DFT results

1. clean Mo(110) surface, full inhibitor layer of benzaldehyde (bound by benzaldehyde → C7H5O* + ½ H2), supercell area 1.54 nm², surface density 2.0 molecules per nm²: rev-vdW-DF2//r²SCAN+rVV10 (remark: r2SCAN+rVV10 missed its lab check on layers' densities and losses) mean reaction energy per molecule -3.56 eV, reaction energy of putting back the most weakly held molecule -3.66 eV
2. clean Cu(111) surface, full inhibitor layer of trimethoxy(propyl)silane (bound by Si(nPr)(OMe)3 → SiC6H15O3* + ½ H2), supercell area 1.48 nm², surface density 2.0 molecules per nm²: RPBE//r²SCAN+rVV10 (remark: r2SCAN+rVV10 missed its lab check on layers' densities and losses; the full layer is bonded otherwise than a lone molecule; the full layer is unfavourable at 200 °C and 100 Pa; this layer may not form) mean reaction energy per molecule 2.33 eV, reaction energy of putting back the most weakly held molecule 2.77 eV